Computed values

Within r²SCAN, TiGe2 [Immm] is found to have a theoretical band gap of 0.0 eV. In experiments on TiGe2 (Fddd), the band gap is 0 eV (metallic, no gap).
Within PBE, Al3AsSb2 [Imm2] is found to have a theoretical band gap of 1.1 eV.
Within r2SCAN+rVV10, trigonal ordered In<sub>0.5</sub>Ga<sub>0.5</sub>S [P-3m1] is found to have a theoretical band gap of 1.5 eV.
monoclinic hafnium dioxide [P2<sub>1</sub>/c] was studied in r2SCAN+rVV10, where its theoretical band gap equals 4.5 eV. Measurements on HfO2 (P21/c) find a band gap of 5.7 eV (monoclinic).